First-principles data

compound  symmetry  system  functional  remark  ¹⁹³Ir isotropic hyperfine coupling constant A_iso [MHz]
m-hafnium oxide  -  iridium-on-hafnium substitution, charge -2, spin 1/2, about C1 symmetry, nucleus: Ir with 4 O at 1.93 to 2.08 Å and 1 Hf at 2.85 Å, part of the defect and with the most spin  PBEsol on HSE06 geometries  transition-metal guests' couplings missed their lab check; this charge is never the stable one; much of the isotropic part may be the PAW potential's error; the PAW potential made test molecules' isotropic parts too large; the orbital term is left out, and may be large; the isotropic part lacks core polarization  -22.4
rutile SnO2  P42/mnm  Ir on Sn's site, charge +2, spin 1/2, about D2h symmetry, nucleus: Ir with 6 O at 1.87 to 1.95 Å, part of the defect and with the most spin  PBEsol on HSE06 geometries  transition-metal guests' couplings missed their lab check; much of the isotropic part may be the PAW potential's error; the PAW potential made test molecules' isotropic parts too large; the orbital term is left out, and may be large; the isotropic part lacks core polarization  -55.2